Computed values

cubic Li₈Cd₄Sn₃Pd (Pm3̄m, cubic) | LAK | density of states within about 0.4 eV of the Fermi energy 0.254 states/eV per atom
tetragonal TiMoPd₂Si₄ (P4/mmm, tetragonal), neutral hydrogen interstitial defect (Hᵢ), calculated in a cell of 32 atoms | PBEsol | density of states within about 0.4 eV of the Fermi energy 0.466 states/eV per atom
TaNbAl6 (P4/mmm), neutral Al vacancy (next to 8 Al and 4 Ta), 32-atom cell | PBE | density of states within about 0.4 eV of the Fermi energy 0.298 states/eV per atom
PbNbO3 (Pm-3m) | r²SCAN+rVV10 | density of states within about 0.4 eV of the Fermi energy 0.367 states/eV per atom
tetragonal Ru₄Pb₄O₁₃ (I4̄m2, tetragonal), neutral vacancy on the lead sublattice (V_{Pb}), calculated in a cell of 42 atoms | PBEsol | density of states within about 0.4 eV of the Fermi energy 0.546 states/eV per atom
hexagonal NbWS₄ (P6̄m2, hexagonal), neutral antisite tungsten on the niobium sublattice (W_{Nb}), calculated in a cell of 24 atoms | PBE (remark: doubtful) | density of states within about 0.4 eV of the Fermi energy 0.287 states/eV per atom
orthorhombic CuSeS (Pca2₁, orthorhombic) | PBE | density of states within about 0.4 eV of the Fermi energy 0.566 states/eV per atom
tetragonal BaPtSi₃ (I4mm, tetragonal), substitutional iridium on the platinum site (Ir_{Pt}), 1/5 substitution | PBEsol | density of states within about 0.4 eV of the Fermi energy 0.318 states/eV per atom
orthorhombic Ag₅CdSn₂ (Pmm2, orthorhombic) | r²SCAN+D3(BJ) | density of states within about 0.4 eV of the Fermi energy 0.251 states/eV per atom
Sn2Si3C4Ge (Cm), As substituting for C (next to 4 Sn), 1 in 12 | optB88-vdW | density of states within about 0.4 eV of the Fermi energy 0.166 states/eV per atom
tetragonal HfTaNbC₃ (I4mm, tetragonal), neutral oxygen interstitial defect (Oᵢ), calculated in a cell of 30 atoms | r²SCAN | density of states within about 0.4 eV of the Fermi energy 0.263 states/eV per atom
tetragonal ordered NaIn₀.₅Al₀.₅ (I4̄m2, tetragonal) | PBEsol | density of states within about 0.4 eV of the Fermi energy 0.206 states/eV per atom
Hf3Ti2MoN6 (Pm) | r²SCAN | density of states within about 0.4 eV of the Fermi energy 0.363 states/eV per atom
trigonal In₃NAs₂ (P3m1, trigonal), substitutional oxygen on the nitrogen site (O_{N}), 1/4 substitution | revTPSS | density of states within about 0.4 eV of the Fermi energy 0.122 states/eV per atom
orthorhombic Hf₂TiN₃ (Immm, orthorhombic) | PBE | density of states within about 0.4 eV of the Fermi energy 0.370 states/eV per atom
monoclinic Nb₄As₃N (C2, monoclinic) | PBE | density of states within about 0.4 eV of the Fermi energy 0.285 states/eV per atom